DFT results

When RbBi₃O₄Cl₂ (Amm2, orthorhombic) is calculated with DFT-HSE06, the theoretical energy band gap is 3.56 eV.
When Li₂Ra₂AcN₃ (P3m1, trigonal) is calculated with rev-vdW-DF2, the enthalpy of formation is -0.59 eV atom⁻¹.
We ran DFT-r2SCAN on VCrNi₂Si₂ (P2₁/m, monoclinic) and found that its shear modulus is 105 GPa and its modulus of elasticity in tension is 263 GPa.
We ran DFT-r2SCAN on ZrVSb (I4/mmm) and found that its theoretical density is 7.49 g cm⁻³, its decomposition energy ΔE_d (compound minus competing phases) is 45 meV/atom, its E_coh per atom is 4.84 eV atom⁻¹ and its electronic density of states at the Fermi level N(E_F) is 0.57 per eV per atom.
We ran DFT-r2SCAN on LiScSnO4 (Imma) and found that its theoretical density is 4.54 g cm⁻³, its decomposition energy ΔE_d (compound minus competing phases) is 58 meV/atom and its E_coh per atom is 5.49 eV atom⁻¹.
We ran r2SCAN+U on Ba₂NiIrO₆ (P6₃mc, hexagonal) and found that its theoretical density is 7.55 g cm⁻³ and its decomposition energy ΔE_d (compound minus competing phases) is 7 meV/atom.
We ran DFT-r2SCAN on NaCuVF₆ (P4₂nm, tetragonal) and found that its V/N is 12.1 Å³ per atom.
We ran DFT-r2SCAN on K₂Ag(CN)₂ (P1̄, triclinic) and found that its V/N is 28.6 Å³ per atom.
When LaEuScZrO₆ (P2₁, monoclinic) is calculated with DFT-r2SCAN, the enthalpy of formation is -3.70 eV atom⁻¹.
We ran DFT-r2SCAN on MnP-type FeAs (Pnma) and found that its theoretical density is 7.75 g cm⁻³, its decomposition energy ΔE_d (compound minus competing phases) is -5 meV/atom, its E_coh per atom is 3.87 eV atom⁻¹ and its electronic density of states at the Fermi level N(E_F) is 0.07 per eV per atom. As measured, it has a density of 7.85 g/cm³ (300 K).
We ran DFT-r2SCAN on BaAu₂ (P6/mmm, hexagonal) and found that its theoretical energy band gap is 0.00 eV.
We ran DFT-PBE on ScZrGa₂ (I4₁md, tetragonal) and found that its magnetization M is 0.00 μB/atom.